Relaxed structures from a DFT study of interstitial B at the C core of the basal 90° Shockley partial in SiC (P63mc)

They can include metastable forms and reference structures, such as a clean host or a free molecule. Learned potentials proposed many of the starting structures, and made any amorphous part.

The defect in the dipole's cell (BC448Si448, charge -1), relaxed in r2SCAN:
897
Lattice="19.5304 -20.1947 -1.4829 17.7455 20.1947 1.5496 0 0 12.3107" pbc="T T T"
C 19.083 -17.972 -0.014
Si 20.881 -17.347 -0.005
C 20.972 -15.452 0.01
C 15.683 -15.423 -0.006
Si 17.456 -14.801 0.004
Si 22.766 -14.828 0.019
C 17.497 -12.908 0.02
C 22.81 -12.922 0.035
Si 15.735 -12.274 0.017
Si 21.039 -12.288 0.03
C 10.43 -10.403 0.022
C 15.738 -10.397 0.031
C 21.053 -10.393 0.043
Si 13.966 -9.774 0.029
Si 19.275 -9.762 0.04
C 8.652 -7.929 0.011
C 13.951 -7.9 0.042
Si 10.424 -7.324 0.031
Si 15.709 -7.263 0.049
C 10.42 -5.469 0.041
C 31.807 -5.323 0.032
Si 6.928 -4.824 0.003
Si 28.181 -4.58 0.037
C 6.976 -2.953 -0.008
C 33.723 -2.816 0.005
C 28.171 -2.605 0.003
Si 10.408 -2.369 0.035
Si 5.278 -2.243 -0.038
Si 31.958 -2.152 -0.015
Si 26.385 -12.321 0.051
C 26.398 -10.402 0.055
Si 24.62 -9.752 0.052
C 19.258 -7.867 0.053
C 24.619 -7.835 0.064
C 29.971 -7.833 0.052
Si 21.029 -7.233 0.061
Si 26.401 -7.183 0.066
C 15.67 -5.388 0.065
C 20.983 -5.343 0.078
C 26.388 -5.261 0.079
Si 12.169 -4.813 0.051
Si 17.416 -4.734 0.074
Si 22.75 -4.695 0.089
C 12.147 -2.951 0.062
C 17.325 -2.846 0.092
C 22.641 -2.801 0.117
Si 15.536 -2.23 0.099
Si 20.816 -2.189 0.106
Si 26.233 -2.076 0.129
C 15.378 -0.346 0.112
C 20.606 -0.305 0.124
Si 18.802 0.318 0.108
Si 13.556 0.236 0.177
Si 24.059 0.371 0.187
C 25.85 -0.219 0.296
C 29.614 -0.195 1.305
C 7.992 -0.41 1.429
Si 31.401 0.386 1.431
Si 18.23 -17.333 1.526
C 18.319 -15.441 1.541
Si 14.828 -14.773 1.535
Si 7.776 -7.319 1.546
C 7.791 -5.459 1.537
C 4.395 -2.876 1.501
C 30.992 -2.763 1.536
Si 7.863 -2.293 1.508
Si 2.671 -2.215 1.493
Si 34.652 -2.189 1.539
Si 29.206 -2.053 1.503
C 2.829 -0.319 1.474
C 34.855 -0.294 1.504
Si 4.621 0.299 1.471
Si 36.653 0.331 1.525
C 4.886 2.188 1.485
C 31.578 2.276 1.505
Si 6.733 2.78 1.492
Si 33.35 2.883 1.522
Si 28.165 3.027 1.527
C 6.797 4.684 1.516
C 28.178 4.876 1.542
Si 29.946 5.458 1.542
C 8.63 7.209 1.549
C 12.203 9.765 1.548
Si 10.428 10.427 1.543
C 15.795 12.303 1.535
C 21.099 12.289 1.545
Si 17.579 12.928 1.536
Si 22.872 12.901 1.548
Si 12.238 12.966 1.53
C 17.633 14.821 1.52
C 22.902 14.777 1.535
Si 14.091 15.48 1.512
Si 19.423 15.451 1.521
C 19.529 17.347 1.499
Si 17.787 17.993 1.492
C 23.64 -15.466 1.56
Si 20.102 -14.812 1.55
C 14.854 -12.891 1.553
C 20.148 -12.914 1.566
C 25.482 -12.943 1.587
Si 13.09 -12.264 1.552
Si 18.381 -12.283 1.562
Si 23.708 -12.296 1.578
C 13.087 -10.398 1.564
C 18.39 -10.396 1.575
C 23.725 -10.391 1.588
Si 11.314 -9.789 1.562
Si 16.616 -9.765 1.573
Si 21.943 -9.757 1.585
Si 27.291 -9.755 1.596
C 11.305 -7.926 1.568
C 16.598 -7.879 1.587
C 21.934 -7.854 1.598
C 27.297 -7.825 1.602
Si 13.062 -7.287 1.581
Si 18.361 -7.246 1.595
Si 23.712 -7.213 1.605
Si 29.079 -7.178 1.59
C 13.034 -5.42 1.598
C 18.314 -5.361 1.612
C 23.675 -5.314 1.622
C 29.092 -5.242 1.578
Si 9.55 -4.837 1.572
Si 14.776 -4.757 1.605
Si 20.07 -4.717 1.621
Si 30.92 -4.665 1.567
Si 25.453 -4.648 1.628
C 9.571 -2.968 1.586
C 14.694 -2.887 1.623
C 19.963 -2.825 1.642
Si 12.909 -2.244 1.622
Si 18.157 -2.206 1.637
C 12.704 -0.442 1.642
Si 9.846 0.146 1.609
C 10.343 2.029 1.589
C 15.953 2.191 1.622
C 21.261 2.231 1.633
C 26.431 2.395 1.635
Si 12.237 2.65 1.602
Si 17.71 2.831 1.62
Si 22.994 2.881 1.638
C 12.202 4.607 1.579
C 17.621 4.722 1.599
C 22.927 4.767 1.606
Si 8.614 5.272 1.551
Si 13.998 5.29 1.585
Si 19.383 5.364 1.6
Si 24.667 5.441 1.594
C 13.981 7.214 1.569
C 19.342 7.258 1.581
C 24.646 7.311 1.578
C 29.953 7.327 1.56
Si 12.198 7.846 1.561
Si 17.558 7.874 1.575
Si 22.872 7.904 1.58
Si 28.181 7.934 1.562
C 17.549 9.767 1.558
C 22.859 9.777 1.567
Si 15.774 10.4 1.551
Si 21.09 10.403 1.56
Si 26.4 10.4 1.568
C 25.363 -2.747 1.664
Si 23.503 -2.157 1.661
C 17.971 -0.321 1.652
C 23.238 -0.278 1.712
Si 16.156 0.294 1.658
Si 21.44 0.339 1.668
Si 26.628 0.55 1.878
Si 28.829 0.552 2.808
Si 7.235 0.234 2.944
C 6.988 -2.963 3.032
Si 5.29 -2.252 3.034
C 5.441 -0.354 3.005
C 32.222 -0.264 2.985
Si 2.008 0.321 3.017
Si 34.016 0.348 3.036
C 7.591 2.122 3.047
C 2.207 2.213 3.021
C 29.005 2.399 3.044
Si 4.022 2.832 3.028
C 16.875 17.359 3.036
C 19.08 -17.97 3.067
Si 20.877 -17.343 3.077
C 15.682 -15.423 3.072
C 20.97 -15.449 3.09
Si 17.456 -14.8 3.081
Si 22.764 -14.824 3.1
C 17.496 -12.908 3.098
C 22.809 -12.919 3.114
Si 15.734 -12.273 3.095
Si 21.038 -12.286 3.109
Si 26.385 -12.319 3.132
C 10.43 -10.402 3.098
C 15.737 -10.396 3.108
C 21.053 -10.392 3.121
C 26.398 -10.4 3.134
Si 13.965 -9.772 3.106
Si 19.274 -9.761 3.118
Si 24.62 -9.751 3.13
C 8.651 -7.932 3.088
C 13.948 -7.897 3.118
C 19.259 -7.867 3.131
C 24.619 -7.834 3.141
C 29.971 -7.833 3.13
Si 10.42 -7.323 3.101
Si 15.705 -7.259 3.127
Si 21.03 -7.233 3.139
Si 26.402 -7.183 3.144
C 10.409 -5.468 3.112
C 15.662 -5.382 3.145
C 31.807 -5.323 3.109
Si 6.93 -4.829 3.063
Si 12.145 -4.793 3.134
Si 28.181 -4.58 3.114
C 33.722 -2.816 3.083
C 28.172 -2.605 3.08
Si 31.957 -2.153 3.063
C 13.225 2.137 3.149
C 34.191 2.239 3.061
Si 9.479 2.674 3.128
Si 15.005 2.791 3.145
Si 30.762 2.947 3.05
C 9.502 4.614 3.11
C 14.929 4.691 3.128
C 20.283 4.74 3.142
C 25.549 4.84 3.134
C 30.809 4.821 3.076
Si 5.916 5.336 3.058
Si 11.306 5.264 3.111
Si 16.704 5.341 3.129
Si 22.036 5.387 3.141
Si 27.302 5.476 3.091
C 11.304 7.199 3.1
C 16.669 7.243 3.114
C 22 7.274 3.121
C 27.297 7.337 3.1
Si 9.527 7.85 3.09
Si 14.878 7.855 3.104
Si 20.221 7.886 3.117
Si 25.523 7.926 3.112
C 9.535 9.778 3.082
C 14.879 9.76 3.09
C 20.208 9.77 3.101
C 25.514 9.788 3.107
Si 13.102 10.405 3.084
Si 18.437 10.401 3.094
Si 23.742 10.402 3.103
C 13.122 12.32 3.071
C 18.453 12.297 3.077
C 23.746 12.278 3.089
Si 14.914 12.937 3.07
Si 20.229 12.92 3.08
C 14.966 14.835 3.054
C 20.275 14.807 3.065
Si 22.054 15.427 3.069
Si 16.767 15.461 3.055
C 20.983 -5.343 3.156
C 26.388 -5.26 3.156
Si 17.408 -4.73 3.151
Si 22.75 -4.695 3.166
C 12.087 -2.916 3.161
C 17.304 -2.84 3.17
C 22.641 -2.801 3.194
Si 10.321 -2.349 3.193
Si 15.502 -2.221 3.162
Si 20.817 -2.188 3.183
Si 26.234 -2.076 3.206
C 15.29 -0.34 3.193
C 20.609 -0.304 3.202
Si 13.402 0.233 3.162
Si 18.805 0.32 3.185
C 18.622 2.214 3.161
C 23.874 2.264 3.183
Si 20.368 2.853 3.166
Si 25.573 2.978 3.172
Si 24.062 0.372 3.264
C 25.853 -0.219 3.374
C 9.761 -0.551 3.494
C 8.218 -0.553 4.272
C 29.614 -0.195 4.383
Si 4.663 0.298 4.548
Si 31.4 0.386 4.509
Si 18.227 -17.331 4.605
C 23.64 -15.465 4.639
C 18.317 -15.44 4.619
Si 14.828 -14.773 4.613
Si 20.1 -14.81 4.629
C 14.854 -12.891 4.63
C 20.146 -12.912 4.644
Si 13.09 -12.264 4.629
Si 18.38 -12.282 4.64
C 13.087 -10.398 4.641
Si 11.313 -9.789 4.637
C 11.303 -7.925 4.642
Si 7.769 -7.331 4.622
C 7.78 -5.477 4.611
Si 30.92 -4.665 4.645
C 4.408 -2.879 4.577
C 30.992 -2.763 4.614
Si 7.869 -2.381 4.559
Si 2.682 -2.215 4.572
Si 34.65 -2.189 4.619
Si 29.206 -2.053 4.581
C 2.854 -0.318 4.556
C 34.85 -0.294 4.584
Si 36.646 0.332 4.608
C 4.89 2.191 4.569
C 31.577 2.276 4.582
Si 6.735 2.784 4.581
Si 33.35 2.883 4.6
Si 28.165 3.027 4.604
C 6.798 4.687 4.603
C 28.178 4.875 4.619
Si 8.615 5.279 4.639
Si 29.946 5.458 4.62
C 8.63 7.214 4.631
C 13.99 7.228 4.648
C 29.953 7.327 4.637
Si 12.2 7.848 4.637
Si 17.558 7.874 4.65
Si 28.181 7.934 4.639
C 12.204 9.767 4.624
C 17.549 9.767 4.634
C 22.859 9.777 4.642
Si 10.428 10.428 4.62
Si 15.773 10.399 4.626
Si 21.09 10.402 4.637
Si 26.4 10.399 4.644
C 15.794 12.303 4.611
C 21.099 12.288 4.621
Si 17.578 12.927 4.613
Si 22.872 12.898 4.625
Si 12.238 12.967 4.608
C 17.632 14.82 4.598
C 22.903 14.772 4.611
Si 19.42 15.449 4.601
Si 14.091 15.48 4.589
C 19.523 17.345 4.586
Si 17.783 17.992 4.576
C 17.956 19.889 4.556
C 25.482 -12.944 4.667
Si 23.708 -12.295 4.657
C 18.39 -10.395 4.653
C 23.725 -10.39 4.666
Si 16.616 -9.765 4.65
Si 21.944 -9.756 4.663
Si 27.291 -9.753 4.674
C 16.597 -7.879 4.663
C 21.935 -7.854 4.676
C 27.297 -7.823 4.679
Si 13.059 -7.286 4.655
Si 18.361 -7.245 4.671
Si 23.712 -7.213 4.682
Si 29.079 -7.177 4.668
C 13.027 -5.416 4.671
C 18.312 -5.359 4.686
C 23.676 -5.314 4.699
C 29.092 -5.241 4.656
Si 9.546 -4.889 4.665
Si 14.764 -4.749 4.68
Si 20.069 -4.716 4.696
Si 25.453 -4.648 4.705
C 9.556 -3.062 4.713
C 14.667 -2.861 4.701
C 19.96 -2.824 4.716
C 25.364 -2.747 4.742
Si 12.874 -2.258 4.708
Si 18.152 -2.202 4.706
Si 23.505 -2.157 4.737
C 17.96 -0.317 4.717
Si 16.14 0.301 4.706
Si 21.445 0.34 4.743
C 10.494 2.092 4.69
C 15.949 2.196 4.688
C 21.263 2.232 4.709
C 26.431 2.395 4.713
Si 12.301 2.75 4.678
Si 17.708 2.833 4.691
Si 22.996 2.882 4.715
C 12.233 4.659 4.659
C 17.62 4.724 4.673
C 22.928 4.767 4.683
Si 14.017 5.316 4.661
Si 19.383 5.365 4.675
Si 24.668 5.441 4.671
C 19.342 7.259 4.657
C 24.647 7.311 4.655
Si 22.872 7.904 4.656
C 12.573 -0.383 4.764
C 23.241 -0.278 4.789
Si 10.687 0.196 4.878
Si 26.628 0.55 4.956
Si 7.477 0.205 5.915
Si 28.828 0.552 5.886
C 5.583 -0.356 6.027
C 19.08 -17.97 6.143
C 15.682 -15.423 6.149
Si 6.934 -4.84 6.142
C 7.003 -2.972 6.114
Si 5.318 -2.249 6.099
Si 31.956 -2.152 6.141
C 32.22 -0.264 6.064
Si 2.018 0.323 6.089
Si 34.013 0.349 6.115
C 7.67 2.107 6.091
C 2.209 2.216 6.099
C 34.189 2.239 6.139
C 29.005 2.399 6.122
Si 4.027 2.833 6.105
Si 30.762 2.947 6.128
Si 5.918 5.334 6.14
C 13.122 12.321 6.149
Si 14.914 12.938 6.147
C 14.966 14.835 6.132
C 20.278 14.806 6.143
Si 22.06 15.424 6.146
Si 16.766 15.46 6.134
C 16.872 17.358 6.116
Si 20.877 -17.342 6.152
C 20.969 -15.448 6.167
Si 17.455 -14.8 6.159
Si 22.763 -14.824 6.176
C 17.496 -12.907 6.175
C 22.808 -12.92 6.191
Si 15.734 -12.274 6.172
Si 21.037 -12.286 6.186
Si 26.387 -12.318 6.208
C 10.431 -10.403 6.175
C 15.737 -10.396 6.185
C 21.053 -10.392 6.198
C 26.399 -10.4 6.211
Si 13.965 -9.774 6.182
Si 19.274 -9.761 6.195
Si 24.62 -9.751 6.208
C 8.65 -7.937 6.166
C 13.948 -7.898 6.191
C 19.259 -7.867 6.207
C 24.619 -7.834 6.219
C 29.971 -7.831 6.208
Si 10.424 -7.339 6.185
Si 15.705 -7.258 6.201
Si 21.03 -7.233 6.216
Si 26.402 -7.182 6.221
C 10.418 -5.493 6.202
C 15.661 -5.378 6.215
C 20.984 -5.343 6.232
C 26.388 -5.26 6.234
C 31.807 -5.323 6.187
Si 12.151 -4.81 6.216
Si 17.409 -4.73 6.225
Si 22.75 -4.695 6.243
Si 28.181 -4.58 6.192
C 12.099 -2.93 6.25
C 17.307 -2.839 6.241
C 33.721 -2.816 6.162
C 28.171 -2.605 6.158
Si 15.511 -2.221 6.235
C 15.305 -0.336 6.246
Si 18.809 0.322 6.249
C 13.263 2.167 6.224
C 18.623 2.216 6.233
Si 9.549 2.682 6.205
Si 15.034 2.812 6.222
Si 20.369 2.854 6.24
Si 25.573 2.978 6.249
C 9.524 4.621 6.189
C 14.943 4.707 6.205
C 20.284 4.741 6.218
C 25.548 4.84 6.212
C 30.808 4.821 6.154
Si 11.321 5.285 6.192
Si 16.715 5.349 6.207
Si 22.036 5.388 6.217
Si 27.302 5.476 6.169
C 11.309 7.212 6.179
C 16.674 7.249 6.192
C 22 7.275 6.198
C 27.297 7.337 6.177
Si 9.529 7.856 6.169
Si 14.885 7.865 6.183
Si 20.222 7.886 6.193
Si 25.522 7.925 6.19
C 9.536 9.782 6.16
C 14.881 9.766 6.168
C 20.208 9.77 6.178
C 25.514 9.786 6.184
Si 13.102 10.407 6.161
Si 18.437 10.402 6.171
Si 23.74 10.397 6.18
C 18.453 12.297 6.155
C 23.741 12.27 6.167
Si 20.23 12.919 6.157
C 22.642 -2.801 6.27
Si 10.331 -2.39 6.28
Si 20.818 -2.188 6.256
Si 26.234 -2.076 6.284
C 20.611 -0.303 6.273
Si 13.474 0.271 6.257
Si 24.061 0.372 6.342
C 23.874 2.264 6.261
C 25.852 -0.219 6.452
C 9.93 -0.56 6.577
C 8.305 -0.549 7.358
C 29.612 -0.195 7.461
C 4.414 -2.874 7.641
Si 7.903 -2.377 7.634
Si 2.69 -2.213 7.638
C 2.889 -0.317 7.607
Si 4.72 0.295 7.578
Si 31.398 0.387 7.588
C 4.918 2.186 7.629
Si 6.775 2.754 7.641
C 17.962 19.89 7.632
Si 18.228 -17.332 7.681
C 23.643 -15.471 7.71
C 18.317 -15.44 7.697
Si 14.828 -14.773 7.691
Si 20.1 -14.811 7.706
C 14.855 -12.892 7.708
C 20.146 -12.913 7.722
C 25.482 -12.947 7.739
Si 13.091 -12.265 7.706
Si 18.38 -12.283 7.718
Si 23.709 -12.297 7.733
C 13.089 -10.401 7.718
C 18.39 -10.396 7.73
C 23.725 -10.391 7.743
Si 11.315 -9.795 7.717
Si 16.616 -9.765 7.727
Si 21.944 -9.757 7.741
C 11.307 -7.935 7.724
C 16.598 -7.879 7.738
Si 7.771 -7.334 7.702
Si 13.064 -7.295 7.732
Si 18.361 -7.245 7.747
Si 29.079 -7.177 7.746
C 7.785 -5.479 7.692
C 13.039 -5.428 7.747
C 29.092 -5.241 7.734
Si 9.555 -4.899 7.748
Si 30.92 -4.665 7.723
C 30.991 -2.763 7.692
Si 34.651 -2.188 7.696
Si 29.205 -2.053 7.659
C 34.852 -0.294 7.661
Si 36.649 0.333 7.682
C 31.577 2.276 7.66
Si 33.349 2.884 7.678
Si 28.165 3.027 7.682
C 6.814 4.669 7.673
C 12.249 4.672 7.737
C 28.178 4.875 7.697
Si 8.626 5.277 7.714
Si 14.03 5.328 7.74
Si 24.667 5.44 7.749
Si 29.946 5.457 7.697
C 8.633 7.213 7.708
C 13.995 7.237 7.725
C 19.345 7.261 7.735
C 24.647 7.311 7.733
C 29.953 7.326 7.715
Si 12.204 7.856 7.716
Si 17.561 7.878 7.728
Si 22.872 7.903 7.734
Si 28.181 7.934 7.717
C 12.205 9.771 7.703
C 17.55 9.77 7.712
C 22.859 9.775 7.721
Si 10.429 10.431 7.698
Si 15.774 10.402 7.705
Si 21.089 10.401 7.715
Si 26.399 10.395 7.723
C 15.795 12.305 7.689
C 21.099 12.287 7.699
Si 17.579 12.928 7.691
Si 22.872 12.895 7.703
Si 12.239 12.967 7.686
C 17.633 14.82 7.676
C 22.905 14.769 7.688
Si 19.422 15.449 7.677
Si 14.09 15.48 7.668
C 19.527 17.345 7.659
Si 17.785 17.993 7.652
Si 27.292 -9.752 7.752
C 21.934 -7.854 7.753
C 27.297 -7.823 7.757
Si 23.712 -7.213 7.76
C 18.314 -5.36 7.761
C 23.675 -5.313 7.777
Si 14.775 -4.755 7.758
Si 20.071 -4.717 7.772
Si 25.453 -4.648 7.783
C 9.579 -3.07 7.801
C 14.695 -2.867 7.776
C 19.965 -2.825 7.79
C 25.364 -2.747 7.819
Si 12.916 -2.261 7.784
Si 18.161 -2.204 7.778
Si 23.503 -2.157 7.815
C 12.693 -0.373 7.821
C 17.978 -0.319 7.781
Si 16.176 0.306 7.767
Si 21.441 0.34 7.819
C 10.545 2.086 7.768
C 15.965 2.201 7.763
C 21.26 2.232 7.787
C 26.431 2.395 7.791
Si 12.334 2.769 7.76
Si 17.72 2.838 7.768
Si 22.994 2.882 7.792
C 17.627 4.728 7.751
C 22.927 4.767 7.761
Si 19.387 5.367 7.753
C 23.239 -0.278 7.866
Si 10.842 0.189 7.963
Si 26.627 0.55 8.035
Si 7.451 0.196 9.04
Si 28.827 0.552 8.964
C 5.558 -0.354 9.089
C 32.221 -0.264 9.141
Si 2.034 0.321 9.148
C 19.083 -17.971 9.218
Si 20.881 -17.346 9.225
C 20.971 -15.451 9.242
C 15.682 -15.423 9.227
Si 17.456 -14.801 9.237
C 8.652 -7.934 9.247
Si 6.933 -4.834 9.216
C 6.998 -2.958 9.179
C 33.721 -2.816 9.239
C 28.171 -2.605 9.236
Si 5.309 -2.243 9.167
Si 31.957 -2.152 9.218
Si 34.015 0.349 9.192
C 7.69 2.093 9.178
C 2.215 2.213 9.167
C 34.19 2.239 9.217
C 29.005 2.399 9.2
Si 4.034 2.825 9.168
Si 30.761 2.947 9.206
C 30.808 4.821 9.232
Si 5.921 5.329 9.207
Si 27.302 5.476 9.247
Si 9.529 7.858 9.245
C 9.536 9.783 9.237
C 14.882 9.769 9.247
Si 13.103 10.408 9.241
Si 18.437 10.402 9.25
C 13.123 12.322 9.227
C 18.454 12.298 9.233
C 23.742 12.27 9.246
Si 14.915 12.938 9.226
Si 20.231 12.92 9.235
C 14.967 14.835 9.21
C 20.28 14.807 9.219
Si 22.061 15.427 9.218
Si 16.767 15.461 9.211
C 16.874 17.358 9.192
Si 22.766 -14.828 9.25
C 17.496 -12.908 9.253
C 22.809 -12.922 9.267
Si 15.735 -12.274 9.25
Si 21.038 -12.288 9.264
Si 26.385 -12.32 9.283
C 10.431 -10.403 9.255
C 15.738 -10.397 9.263
C 21.053 -10.393 9.276
C 26.398 -10.4 9.287
Si 13.966 -9.776 9.26
Si 19.275 -9.762 9.273
Si 24.62 -9.751 9.286
C 13.951 -7.902 9.271
C 19.259 -7.867 9.285
C 24.619 -7.834 9.297
C 29.971 -7.832 9.286
Si 10.428 -7.341 9.266
Si 15.708 -7.262 9.279
Si 21.03 -7.233 9.293
Si 26.401 -7.182 9.299
C 10.428 -5.495 9.281
C 15.67 -5.384 9.292
C 20.983 -5.343 9.309
C 26.388 -5.26 9.312
C 31.807 -5.323 9.265
Si 12.171 -4.823 9.292
Si 17.417 -4.733 9.302
Si 22.75 -4.695 9.321
Si 28.181 -4.58 9.27
C 12.149 -2.955 9.321
C 17.327 -2.844 9.316
C 22.641 -2.801 9.348
Si 10.403 -2.388 9.337
Si 15.542 -2.227 9.311
Si 20.818 -2.189 9.335
C 15.383 -0.341 9.307
Si 13.598 0.278 9.312
Si 18.807 0.32 9.33
C 13.291 2.173 9.302
C 18.621 2.214 9.315
C 23.873 2.264 9.339
Si 9.586 2.672 9.276
Si 15.053 2.82 9.303
Si 20.368 2.853 9.321
Si 25.572 2.978 9.327
C 9.533 4.616 9.261
C 14.953 4.713 9.284
C 20.284 4.741 9.298
C 25.548 4.84 9.29
Si 11.327 5.29 9.269
Si 16.721 5.353 9.286
Si 22.036 5.387 9.296
C 11.31 7.215 9.256
C 16.677 7.252 9.27
C 22 7.274 9.277
C 27.297 7.337 9.255
Si 14.888 7.869 9.262
Si 20.222 7.886 9.273
Si 25.522 7.925 9.268
C 20.208 9.77 9.257
C 25.514 9.786 9.264
Si 23.74 10.397 9.259
Si 26.233 -2.076 9.362
C 20.609 -0.305 9.352
Si 24.059 0.372 9.42
C 25.85 -0.219 9.53
C 10.301 -0.533 9.559
C 29.613 -0.195 10.539
C 4.415 -2.869 10.72
Si 7.812 -2.403 10.749
Si 2.686 -2.214 10.715
Si 29.205 -2.053 10.736
C 7.861 -0.53 10.684
C 2.873 -0.319 10.681
C 34.855 -0.294 10.735
Si 4.692 0.291 10.662
Si 31.399 0.386 10.665
C 4.905 2.182 10.701
C 31.577 2.276 10.738
Si 6.753 2.763 10.708
C 6.806 4.675 10.74
Si 14.091 15.48 10.745
C 19.532 17.347 10.731
Si 17.789 17.993 10.725
C 17.972 19.889 10.7
Si 18.23 -17.333 10.758
C 23.642 -15.472 10.787
C 18.319 -15.442 10.774
Si 14.828 -14.773 10.768
Si 20.102 -14.813 10.783
C 14.855 -12.891 10.786
C 20.148 -12.914 10.799
C 25.482 -12.947 10.816
Si 13.091 -12.264 10.785
Si 18.381 -12.284 10.795
Si 23.709 -12.298 10.81
C 13.089 -10.4 10.797
C 18.391 -10.396 10.808
C 23.725 -10.392 10.821
Si 11.315 -9.792 10.797
Si 16.617 -9.766 10.805
Si 21.944 -9.757 10.818
Si 27.291 -9.754 10.829
C 11.308 -7.931 10.806
C 16.598 -7.88 10.817
C 21.934 -7.854 10.831
C 27.297 -7.824 10.835
Si 7.768 -7.325 10.781
Si 13.068 -7.297 10.813
Si 18.362 -7.246 10.826
Si 23.712 -7.213 10.838
Si 29.079 -7.178 10.823
C 7.776 -5.465 10.773
C 13.049 -5.433 10.827
C 18.315 -5.362 10.841
C 29.092 -5.241 10.811
Si 9.546 -4.885 10.808
Si 14.788 -4.763 10.837
Si 30.92 -4.665 10.801
C 9.543 -3.047 10.831
C 30.992 -2.763 10.769
Si 34.653 -2.189 10.772
B 9.329 -0.487 10.836
Si 36.655 0.332 10.754
C 10.594 2.107 10.835
Si 12.359 2.8 10.842
Si 33.349 2.883 10.756
Si 28.165 3.027 10.76
C 12.26 4.688 10.814
C 17.624 4.725 10.832
C 22.927 4.766 10.839
C 28.178 4.875 10.775
Si 8.619 5.279 10.78
Si 14.036 5.334 10.82
Si 19.385 5.366 10.833
Si 24.667 5.44 10.828
Si 29.946 5.458 10.775
C 8.631 7.214 10.78
C 13.998 7.239 10.802
C 19.343 7.259 10.814
C 24.646 7.311 10.811
C 29.954 7.327 10.793
Si 12.204 7.852 10.796
Si 17.56 7.877 10.809
Si 22.872 7.903 10.813
Si 28.181 7.933 10.796
C 12.205 9.769 10.782
C 17.55 9.769 10.792
C 22.859 9.775 10.8
Si 10.429 10.429 10.776
Si 15.774 10.401 10.785
Si 21.09 10.402 10.794
Si 26.4 10.397 10.802
C 15.796 12.304 10.768
C 21.099 12.289 10.777
Si 17.58 12.928 10.769
Si 22.872 12.899 10.78
Si 12.239 12.967 10.764
C 17.634 14.821 10.753
C 22.905 14.775 10.764
Si 19.424 15.451 10.753
C 23.675 -5.314 10.855
Si 20.072 -4.717 10.852
Si 25.452 -4.648 10.861
C 14.732 -2.88 10.853
C 19.967 -2.825 10.871
C 25.363 -2.747 10.897
Si 12.97 -2.278 10.855
Si 18.163 -2.207 10.864
Si 23.502 -2.157 10.893
C 12.926 -0.389 10.878
C 17.98 -0.321 10.87
C 23.236 -0.278 10.945
Si 11.227 0.253 10.931
Si 16.175 0.299 10.872
Si 21.438 0.338 10.9
C 15.958 2.195 10.852
C 21.26 2.231 10.866
C 26.431 2.395 10.869
Si 17.715 2.834 10.853
Si 22.994 2.881 10.871
Si 26.627 0.549 11.112
Si 28.828 0.552 12.042
C 10.213 -0.537 12.19
C 5.422 -0.347 12.244
C 32.223 -0.264 12.218
Si 7.217 0.234 12.233
Si 2.023 0.319 12.23
C 7.611 2.116 12.248
C 2.213 2.211 12.245
Si 4.029 2.824 12.248
Si 34.018 0.348 12.268
C 34.192 2.239 12.294
C 29.005 2.399 12.278
Si 9.514 2.675 12.323
Si 30.762 2.947 12.283
C 9.509 4.616 12.322
C 30.808 4.821 12.31
Si 5.919 5.33 12.282
Si 11.312 5.271 12.348
Si 27.301 5.476 12.325
C 11.306 7.204 12.334
C 16.672 7.246 12.349
C 27.296 7.337 12.333
Si 9.527 7.852 12.322
Si 14.882 7.86 12.344
Si 25.522 7.926 12.346
C 9.535 9.779 12.315
C 14.88 9.763 12.327
C 20.209 9.771 12.335
C 25.514 9.787 12.342
Si 13.102 10.406 12.319
Si 18.437 10.402 12.328
Si 23.74 10.4 12.336
C 13.123 12.32 12.305
C 18.455 12.298 12.311
C 23.741 12.274 12.323
Si 14.915 12.938 12.304
Si 20.231 12.921 12.313
C 14.967 14.835 12.287
C 20.281 14.809 12.297
Si 22.062 15.431 12.298
Si 16.768 15.461 12.287
C 16.876 17.359 12.267
C 13.258 2.141 12.394
C 18.62 2.212 12.397
C 23.873 2.263 12.416
Si 15.027 2.8 12.392
Si 20.367 2.852 12.4
Si 25.572 2.978 12.405
C 14.939 4.697 12.364
C 20.283 4.739 12.376
C 25.548 4.84 12.368
Si 16.711 5.345 12.368
Si 22.035 5.387 12.375
C 22 7.274 12.355
Si 20.222 7.886 12.351
C 17.965 19.889 13.778
